Simulation summary

a Ge dangling bond (backed by three O) with P in place of the Ge near the interface of GeO2 on Ge(001), 3.6 Å into the amorphous GeO2 from interface 2
functional: HSE06
remark: one site in one model; a nearby site is lower; a lower state of another sort isn't counted; not checked against measurements
passivation reaction energy (negative if exothermic) exchanging atoms with black P and Ge (Fermi level at mid-gap of Ge): -1.65 eV